First-principles data

crystal, space group, method, volume [Å³ per atom]
PbSSeSn, #12, r2SCAN, 27.0